Calculated properties

Compound	Symmetry	Case	Theory	Result	experimental value
RuIr5	Cmmm	+2% biaxial strain in the (001) plane	r2SCAN	lattice constant a 3.909 Å; lattice constant b 11.73 Å; lattice constant c 3.774 Å; density 20.38 g/cm³; mean distance to the nearest neighbour 2.704 Å; shortest distance from Ru to its first shell of neighbours 2.712 Å	-
ordered YSc0.5In0.5N2	Pmmm, #47	-	HSE06	lattice constant a 3.362 Å; lattice constant b 4.720 Å; lattice constant c 6.703 Å; density 6.144 g/cm³; mean distance to the nearest neighbour 2.342 Å	-
Sb3Se2	R-3m, #166	biaxial ε_∥ = -1.2%, (0001) plane	r2SCAN	lattice constant a 4.053 Å; lattice constant c 29.78 Å; density 6.153 g/cm³; mean distance to the nearest neighbour 2.860 Å; shortest distance from Se to its first shell of neighbours 2.865 Å; longest distance from Se to its first shell of neighbours 3.419 Å	-
C40 CrSi2	P6222	at 10 GPa	r2SCAN	lattice constant a 4.304 Å; lattice constant c 6.236 Å; density 5.386 g/cm³; mean distance to the nearest neighbour 2.421 Å; shortest distance from Si to its first shell of neighbours 2.420 Å; longest distance from Si to its first shell of neighbours 2.488 Å	CrSi2 (C40, P6222) at ambient pressure: density 4910 kg/m³; CrSi2 (hexagonal, P6222) at ambient pressure: a = 4.431, c = 6.371 Å